{"compound": "TiSn₄Se₁₀", "system": "2D form", "method": "DFT-r2SCAN", "electron affinity [eV]": 5.72}
{"compound": "VSnGe", "space_group": "P3212", "method": "DFT-PBEsol", "V/N [Å^3/atom]": 16.7}
{"compound": "Fe₃AlSi₂(110) surface", "space_group": "P4/mmm", "system": "7.8 Å slab", "method": "DFT-r2SCAN", "magnetic moment [μ_B/atom]": 0.51}
{"compound": "Sc₂HfNiCu₂Al₃(010) surface", "space_group": "Amm2", "system": "6.0 Å slab", "method": "HISS", "remark": "doubtful: the k-mesh, or the interpolation on it, may be too coarse", "vacuum work function [eV]": 3.60}
{"compound": "Zr5Ag", "space_group": "P4/mmm", "system": "(101) surface, 9.2 Å film", "method": "DFT-r2SCAN", "calculated band-gap energy [eV]": 0.00}
{"compound": "ordered MoSe₁.₂₅Te₀.₇₅", "space_group": "Pm", "system": "neutral selenium antisite on the molybdenum site (site 3 of 4), simulation box of 24 atoms", "method": "DFT-HSE06", "calculated occupied-unoccupied gap [eV]": 0.000}
{"compound": "Ag2Cu", "space_group": "P-3m1", "system": "Li substituting for Ag (site 1 of 3), 1 in 24", "method": "HSE12", "mean density of states in a window of roughly ±0.4 eV centred on EF [states/eV per atom]": 0.217}
{"compound": "NiSi2", "space_group": "Fm-3m", "system": "Ir substituting for Si, 1 in 16", "method": "DFT-HSE06", "remark": "doubtful: it includes the strain energy of another functional's geometry", "substitutional energy [eV]": -0.15}
{"compound": "NbV₄In", "space_group": "F4̄3m", "system": "neutral vanadium antisite on the indium site, 24-atom supercell, referenced to the pure elements", "method": "SCAN+rVV10", "remark": "doubtful: it includes the strain energy of another functional's geometry", "E_form [eV]": 0.26}
{"compound": "Pt8In", "space_group": "I4/mmm", "system": "(100) surface, 8.4 Å film", "method": "DFT-r2SCAN", "vacuum work function [eV]": 5.23}
{"compound": "MnFe₃Ni₄", "space_group": "P2/m", "system": "neutral missing nickel atom (next to 4 Fe, 4 Mn and 4 Ni), simulation box of 32 atoms", "method": "r2SCAN+rVV10", "mean density of states in a window of roughly ±0.4 eV centred on EF [states/eV per atom]": 0.596, "spin polarization near the Fermi level [%]": -51.19, "total spin moment ms of the cell [Bohr magnetons]": 60.28, "maximum atom-resolved spin moment [Bohr magnetons]": 3.676}
{"compound": "PbGe₄S₂Te₃", "space_group": "Cm", "method": "N12", "calculated band-gap energy [eV]": 0.50}
{"compound": "SrPtGa₃(100) surface", "space_group": "I4mm", "system": "8.7 Å slab", "method": "DFT-r2SCAN", "average nearest-neighbor distance [Å]": 2.661, "film thickness (nucleus to nucleus) [Å]": 6.814, "separation of the closest pair of atoms [Å]": 2.480}
{"compound": "B₃PN₂", "space_group": "Cmcm", "method": "MGGAC", "calculated band-gap energy [eV]": 1.59}
{"compound": "Hf₅NbRu₆(001) surface", "space_group": "Immm", "system": "13.6 Å slab", "method": "DFT-PBEsol", "vacuum work function [eV]": 4.33}
{"compound": "ordered Mg₀.₈₇₅Hg₀.₁₂₅S₀.₂₅Te₀.₇₅", "space_group": "Pm", "method": "DFT-HSE06", "calculated band-gap energy [eV]": 1.92}
{"compound": "PuP", "space_group": "Fm3̄m", "system": "sulfur replacing phosphorus, substituted fraction x = 1/16", "method": "DFT (LDA)", "substitutional energy [eV]": -1.72}
{"compound": "BeZn₃Se₄(100) surface", "space_group": "I4̄2m", "system": "11.0 Å slab", "method": "WC", "remark": "doubtful: it includes the strain energy of another functional's geometry", "E_surf [J/m2]": 1.24}
{"compound": "L10 TiAl", "method": "rSCAN", "mean density of states in a window of roughly ±0.4 eV centred on EF [states/eV per atom]": 0.816}
{"compound": "BaSr₂Pd₂", "space_group": "Cmc2₁", "method": "DFT-r2SCAN", "V/N [Å^3/atom]": 34.5}
{"compound": "AcOH(101̄0) surface", "space_group": "R3̄m", "system": "3.6 Å slab", "method": "DFT-HSE06", "VBM depth below vacuum [eV]": 5.47}
{"compound": "AlBN2", "space_group": "Pc", "system": "(010) surface, 16.9 Å film", "method": "DFT (LDA)", "remark": "doubtful: it includes the strain energy of another functional's geometry", "E_surf [J/m2]": 2.72}
{"compound": "VO₂(100) surface", "space_group": "I4/m", "system": "5.0 Å slab", "method": "DFT-r2SCAN", "vacuum work function [eV]": 5.53, "expt.": "VO2 (P21/c): work function = 4.81 eV"}
{"compound": "LuAlB₂O₆", "space_group": "R3̄", "system": "cadmium replacing aluminum, substituted fraction x = 1/4", "method": "PET-OMat-S (machine-learned potential)", "substitutional energy [eV]": 6.46}